Simulation summary

[DFT-r2SCAN] ScBaO3 (Pm-3m): density = 5.25 g/cm^3, decomposition energy (negative if stable) = 101 meV per atom, cohesion energy = 5.96 eV/atom, total DOS at the Fermi energy = 0.69 per eV per atom
[DFT-r2SCAN] Mo4VTa (Cmmm): density = 10.94 g/cm^3, decomposition energy (negative if stable) = 24 meV per atom, cohesion energy = 5.99 eV/atom, total DOS at the Fermi energy = 0.44 per eV per atom
[DFT-r2SCAN] Zr3Cu4Sn4 (I-42m): density = 7.16 g/cm^3, decomposition energy (negative if stable) = 39 meV per atom, cohesion energy = 4.47 eV/atom, total DOS at the Fermi energy = 0.03 per eV per atom
[DFT-r2SCAN] SiC (Pbca): density = 3.16 g/cm^3, decomposition energy (negative if stable) = 57 meV per atom, cohesion energy = 6.38 eV/atom; vs experimental value: SiC (alpha, wurtzite, P63mc): density 3.21 g/cm³ (300 K); SiC (phase not stated): cohesive energy 1230 kJ/mol (enthalpy of atomization)
[DFT-r2SCAN] WTi6Hf2N9 (R3m): density = 8.73 g/cm^3, decomposition energy (negative if stable) = 105 meV per atom, cohesion energy = 6.80 eV/atom, total DOS at the Fermi energy = 0.45 per eV per atom
[r2SCAN+rVV10] chalcopyrite GaLiTe2 (I-42d): density = 4.67 g/cm^3, decomposition energy (negative if stable) = -20 meV per atom, cohesion energy = 3.13 eV/atom
[DFT-r2SCAN] MnAc3Si5 (Fdd2): density = 6.73 g/cm^3, decomposition energy (negative if stable) = 28 meV per atom, cohesion energy = 4.71 eV/atom, total DOS at the Fermi energy = 0.40 per eV per atom
[r2SCAN+rVV10] ScZr4ZnSb2 (I4/mcm): density = 7.07 g/cm^3, decomposition energy (negative if stable) = 18 meV per atom, cohesion energy = 5.12 eV/atom, total DOS at the Fermi energy = 0.64 per eV per atom